Ge2Si3 (I-4m2), neutral Si vacancy (site 3 of 3), 30-atom cell
functional: HSE06
theoretical energy separation between the highest filled and lowest empty states: 0.000 eV

Cu$_{4}$Si (I4/m, No. 87), (110) face, 7.9 Å thick
functional: rev-vdW-DF2
WF: 4.34 eV

high-pressure clinoenstatite (MgSiO$_{3}$), germanium at the silicon position ($\mathrm{Ge_{Si}}$), site fraction 1/12
functional: PBEsol+D3
remark: doubtful: it includes the strain energy of another functional's geometry
ΔE$_{sub}$: 3.61 eV

Hf$_{4}$ZrS$_{2}$Se$_{8}$ (P3m1, No. 156), tantalum at the hafnium position ($\mathrm{Ta_{Hf}}$) (site 4 of 4), site fraction 1/12
functional: HSE06+D3(BJ)
remark: doubtful
theoretical largest eigenvalue gap in the neighborhood of the Fermi level: 0.358 eV
net spin magnetic moment per cell: 0.500 Bohr magnetons
largest atomic spin magnetic moment: 0.229 Bohr magnetons

HfTaNb2S8, Te substituting for S (next to 2 Nb and 1 Ta) in a sheet, 1 in 24
functional: HSE06
remark: doubtful: it includes the strain energy of another functional's geometry
ΔE$_{sub}$: 0.95 eV

Sc$_{2}$Rh$_{6}$B (Fm$\bar{3}$m, No. 225)
functional: MACE-MPA-0 (machine-learned potential)
enthalpy of formation: -0.78 eV/atom

ReTe$_{2}$ (Pa$\bar{3}$, No. 205), (001) face, 6.5 Å thick
functional: r2SCAN
WF: 4.09 eV

SbVO$_{4}$ (I4$_{1}$md, No. 109), neutral vanadium vacancy ($\mathrm{Vac_{V}}$), 24 atoms/cell
functional: PBEsol+U
net spin magnetic moment per cell: 3 Bohr magnetons
largest atomic spin magnetic moment: 1.091 Bohr magnetons

Rb$_{2}$LiRhBr$_{6}$ (P$\bar{3}$m1, No. 164), (11$\bar{2}$0) face, 14.5 Å thick
functional: HISS
theoretical lowest direct bandgap: 3.567 eV

Hf2Au3 (I4/mmm), (110) surface, 7.3 Å film
functional: PBEsol
WF: 4.41 eV

Ta$_{2}$N (P$\bar{3}$1m, No. 162), ruthenium at the tantalum position ($\mathrm{Ru_{Ta}}$), site fraction 1/18
functional: PBEsol
D(E) averaged from about 0.4 eV below to about 0.4 eV above E$_{F}$: 0.426 states/eV per atom

ScNiCu (I4mm), (110) surface, 4.5 Å film
functional: HSE06
theoretical band gap: 0.00 eV

In2GaAs3 (P21), neutral Ga-on-In antisite (site 2 of 2), 24-atom cell, from the pure elements
functional: PBEsol
formation enthalpy: -0.19 eV

CsPS3 (Immm), neutral S vacancy (5-fold site), 40-atom cell, from the pure elements
functional: MACE-MPA-0 (machine-learned potential)
formation enthalpy: 0.79 eV

ScPd$_{7}$Ga$_{2}$ (I4/mmm, No. 139)
functional: PBEsol
D(E) averaged from about 0.4 eV below to about 0.4 eV above E$_{F}$: 0.262 states/eV per atom

KCu$_{4}$S$_{3}$ (P4/mmm, No. 123), barium at the potassium position ($\mathrm{Ba_{K}}$), site fraction 1/4
functional: GAM
remark: doubtful: it includes the strain energy of another functional's geometry
ΔE$_{sub}$: -1.42 eV